Calculated properties

PBEsol on HSE06 geometries run on corundum (aluminium oxide), carbon-for-oxygen substitution, charge -1, spin 1/2, about C2 symmetry, nucleus: Al with 5 O at 1.87 to 2.10 Å and 1 C at 1.96 Å, 1.96 Å from the atom with the most spin, mean of 2 alike (remark: the isotropic part lacks core polarization) finished: ²⁷Al isotropic hyperfine coupling constant = 57.3 MHz, ²⁷Al anisotropic hyperfine constant b (A∥ = a + 2b) = 6.04 MHz
HSE06 hybrid DFT run on wurtzite AlN (P63mc), O on N's site next to a vacancy of Al, charge -1, spin 1/2, about C1 symmetry, nucleus: Al with 4 N at 1.86 to 1.89 Å, 1.86 Å from the atom with the most spin (remark: the isotropic part lacks core polarization) finished: ²⁷Al isotropic hyperfine coupling constant = -29.4 MHz, ²⁷Al anisotropic hyperfine constant b (A∥ = a + 2b) = 1.42 MHz